Simulation summary

Sr3MgPtO6 (space group R-3c), +0.8% uniaxial strain along [1-100] / revPBE / calculated direct band gap 2.857 eV
Pb₃S₂Se (space group P-3m1), +1.6% biaxial strain in (0001), no Poisson relaxation / HSE06 / calculated direct band gap 0.600 eV